First-principles data

Task: estimate the r²SCAN+U result for K6MnF12 [R-3].
Answer: magnetic moment 0.3 μ_B/atom

Task: estimate the r2SCAN result for La8PtIn2 [C2/m].
Answer: colour parameter L* 83, CIE a* 1, b* coordinate in CIELAB colour space -1 and chroma (C*_ab) 1

Task: estimate the r2SCAN result for Mo4AlGeC2 [P-6m2].
Answer: formation energy from the elements -0.1 eV/atom

Task: estimate the r²SCAN+rVV10 result for C8H11Cl2CuN2 [P-1].
Answer: electron effective mass m* 8.10 m₀

Task: estimate the r²SCAN+rVV10 shifted to the HSE06 gap result for RaRuCl6 [C2/c].
Answer: principal index of refraction at λ = 589 nm with vibration direction 12° from c 2.07, refractive index for 589 nm light polarised parallel to the b-axis 2.11 and refractive index at 589 nm for light polarized at 15° to a 2.27

Q: What does r²SCAN+U give for Rb2Co2O3 [Pnma]?
A: The electron effective mass m* is 0.82 m₀.

Q: What does r2SCAN give for CeSc3S6 [P21/m]?
A: The magnetic moment is 0.1 μ_B/atom.

Q: What does r²SCAN+rVV10 give for SrHgNpI6 [P312]?
A: The formation energy from the elements is -1.2 eV/atom.

Task: estimate the r²SCAN+rVV10 result for Cs2PSe5 [P-1].
Answer: average net Bader charge per Cs atom 0.81 e, average net Bader charge per P atom 0.52 e and average net Bader charge per Se atom -0.43 e

Task: estimate the r2SCAN result for SrCa(SO4)2 [P-3m1].
Answer: ab-plane effective electron mass 0.74 m₀ and electron effective mass along the c axis 0.68 m₀

Task: estimate the HSE06 result for RbLiTiSe3 [C2/c].
Answer: calculated E_g^dir 1.58 eV and calculated E_g (with SOC) 1.58 eV

Q: What does r2SCAN give for Hf4In2CN [P-3m1]?
A: The PDOS(E_F) of hafnium 5d orbitals per eV per atom of Hf is 0.62, the PDOS(E_F) of indium 5s orbitals per eV per atom of In is 0.019, the PDOS(E_F) of indium 5p orbitals per eV per atom of In is 0.16, the PDOS(E_F) of carbon 2p orbitals per eV per atom of C is 0.036 and the PDOS(E_F) of nitrogen 2p orbitals per eV per atom of N is 0.038.

Q: What does r2SCAN give for ScMgAuIn [F-43m]?
A: The volume-specific absorption cross-section σ_abs/V of a small sphere in H₂O (400–700 nm) is 15 μm²/μm³ and the volume-specific absorption cross-section σ_abs/V of a small sphere in H₂O (700–1350 nm) is 7.0 μm²/μm³.

Q: What does r2SCAN give for Ho5Ir3 [P63/mcm]?
A: The mean atomic volume is 23 Å³ per atom.

Task: estimate the r²SCAN+rVV10 result for Ag7Te5 [C2/m].
Answer: ρλ product along the least favorable axis 52.5 ×10⁻¹⁶ Ω m²

Q: What does r2SCAN give for LaRhPdSn2 [P4/nmm]?
A: The ρλ product along the least favorable axis is 32.3 ×10⁻¹⁶ Ω m².